First-principles data

[HSE06] PbCd4S3Se2 (C2/m): calculated E_g = 1.01 eV
[ωB97X] Mg2Hg4Se5S (Cm), -0.75% biaxial strain in the (100) plane: calculated E_g = 5.38 eV
[PBEsol] GeHfO3 (R3m): calculated E_g = 3.54 eV
[HSE06] CdSe (P4_2/mnm), +1.2% shear strain between [110] and [001]: calculated E_g = 1.63 eV [observed: unstrained CdSe (hexagonal, P63mc): band gap 1.74 eV]
[r2SCAN] YInGa2N4 (I-4): calculated E_g = 1.68 eV
[HSEsol] InAlPSb (P222_1): calculated E_g = 0.84 eV
[HSE12s] Li3ClI2 (Imm2), -0.75% biaxial strain in the (001) plane: calculated E_g = 5.16 eV
[PBE0] Sc2Ga2InN5 (Immm): calculated E_g = 3.13 eV